We ran HSE06 on tungsten substituting for gallium together with added hydrogen near the amorphous SiO2/amorphous InGaZnO4 interface (depth in a-InGaZnO4 = 6.1 Å, relative to interface 1) (remark: one site in one model; the glass itself may hold the carrier; the passivant doesn't stay bonded at the defect; includes a wider rearrangement of the stack; an unsure charge correction; this method missed its lab check) and found that its transition level above valence band of amorphous InGaZnO4 (+4/+3) is 2.47 eV.

When O vacancy with added S near the amorphous Al2O3/amorphous InGaZnO4 interface (depth in a-InGaZnO4 = 1.5 Å, relative to interface 1) is calculated with HISS (remark: one site in one model; the same calculation in HSE06 missed its lab check), the transition level above valence band of amorphous InGaZnO4 (+2/0) is 2.44 eV.